DFT results

* CeAu2Sn2 in I4/mmm: HISS (remark: doubtful) density of states N(E) averaged over approximately EF ± 0.2 eV 0.236 states/eV per atom, highest spin magnetic moment among all atomic sites 1.018 μB
* Mn3CoAl4 in P4/mmm, No. 123: MS0 density of states N(E) averaged over approximately EF ± 0.2 eV 0.405 states/eV per atom, near-EF spin polarization -31.62 %, highest spin magnetic moment among all atomic sites 2.658 μB
* CoNi5 in C2/m, No. 12: r2SCAN-L density of states N(E) averaged over approximately EF ± 0.2 eV 1.137 states/eV per atom, near-EF spin polarization -73.68 %, highest spin magnetic moment among all atomic sites 1.758 μB
* ScZr2Au3Al3 in Amm2, No. 38, -1% biaxial strain in the (001) plane: LDA density of states N(E) averaged over approximately EF ± 0.2 eV 0.392 states/eV per atom, total energy per atom referenced to zero strain 2.486 meV atom⁻¹, mean biaxial stress (tension positive) -2.340 GPa
* ordered Hf0.5Zr0.5B2 in P6/mmm, No. 191, -2% biaxial strain in the (10-10) plane: HSE06 density of states N(E) averaged over approximately EF ± 0.2 eV 0.089 states/eV per atom, total energy per atom referenced to zero strain 17.01 meV atom⁻¹, mean biaxial stress (tension positive) -14.04 GPa
* HfZr5GaSb2 in Amm2, No. 38, -2% biaxial strain in the (001) plane: LDA density of states N(E) averaged over approximately EF ± 0.2 eV 0.345 states/eV per atom
* Nb5Te4 in I4/m, No. 87: PBEsol density of states N(E) averaged over approximately EF ± 0.2 eV 0.591 states/eV per atom
* NiAg2In3 in P3m1, No. 156: PBEsol density of states N(E) averaged over approximately EF ± 0.2 eV 0.403 states/eV per atom
* AgCuAu3Sn3 in P3m1, No. 156, +3% biaxial strain in the (10-10) plane, other dimensions held: r²SCAN density of states N(E) averaged over approximately EF ± 0.2 eV 0.371 states/eV per atom, mean biaxial stress (tension positive) 4.961 GPa
* TaIr2 in Cmmm, No. 65, -3% uniaxial strain along [100]: PBEsol density of states N(E) averaged over approximately EF ± 0.2 eV 0.496 states/eV per atom, total energy per atom referenced to zero strain 14.52 meV atom⁻¹, uniaxial stress (+ tensile, − compressive) -9.968 GPa
* Au5Cu3 in P4/mmm: GAM (remark: doubtful: it relaxed to a cell whose proportions differ from the given one's by over 8%) density of states N(E) averaged over approximately EF ± 0.2 eV 0.294 states/eV per atom
* HfAu4 in I4/mmm, No. 139: AM05 density of states N(E) averaged over approximately EF ± 0.2 eV 0.441 states/eV per atom